At the PBE level, the (10-10) SnSiC2 surface (P63mc, hexagonal) (5.8 Å slab) shows a CBM depth below vacuum of 4.22 eV.

According to SCAN, the (010) Ga3PAs2 surface (Imm2, orthorhombic) (17.8 Å slab) has a CBM depth below vacuum of 4.04 eV.

At the PBEsol level, the (110) rutile GeO2 surface (6.3 Å slab) shows a CBM depth below vacuum of 6.19 eV.

According to revPBE, a 2D slab of SnSe has a CBM depth below vacuum of 3.26 eV.

According to LDA, a 2D slab of BiSbTe3 (P2/m, monoclinic) (1 ML) has a CBM depth below vacuum of 4.58 eV.

At the HSE06@PBE level, the (100) tetragonal HfO2 surface (16.0 Å slab) shows a CBM depth below vacuum of 1.29 eV. Measurements on HfO2 (phase not stated) find an electron affinity of 2.5 eV.

At the PBE0@PBE level, the (010) Ga3PAsSb surface (Cm, monoclinic) (8.2 Å slab) shows a CBM depth below vacuum of 3.32 eV.

At the HSE06@PBE level, the (100) ZrOSe surface (P4/nmm, tetragonal) (5.5 Å slab) shows a CBM depth below vacuum of 3.48 eV.

At the LDA level, a slab model of the (001) surface of YN (ca. 7 Å thick) shows a CBM depth below vacuum of 3.43 eV.

At the PBE+D3(BJ) level, the (0001) surface of trigonal Te (P3121) (6.0 Å film) shows a CBM depth below vacuum of 4.75 eV. Measurements on Te (P3121) find an electron affinity of 4.44 eV (298 K).

According to r2SCAN, the (001) MoCaO4 surface (I41/a, tetragonal) (5.5 Å slab) has a CBM depth below vacuum of 3.60 eV.

According to PBEsol, the (11-20) HgMgO2 surface (P3m1, trigonal) (6.7 Å slab) has a CBM depth below vacuum of 4.69 eV.

According to PBEsol, the (001) surface of stishovite (SiO2) (P42/mnm) (4.0 Å film) has a CBM depth below vacuum of 5.00 eV. Measurements on SiO2 (amorphous) find an electron affinity of 0.9 eV (298 K).

According to PBE, the (11-20) AlGaPSb surface (R3m, rhombohedral) (4.2 Å slab) has a CBM depth below vacuum of 3.71 eV.

According to r2SCAN, the (110) MgO surface (Fm-3m, cubic) (6.0 Å slab) has a CBM depth below vacuum of 2.37 eV. When MgO (rocksalt, Fm-3m) is measured, the electron affinity is 0.85 eV (300 K).

According to LDA, a slab model of the (110) surface of GaSb (≈9 Å thick, Sb → Bi substitution at the outermost Sb sites) has a CBM depth below vacuum of 4.07 eV.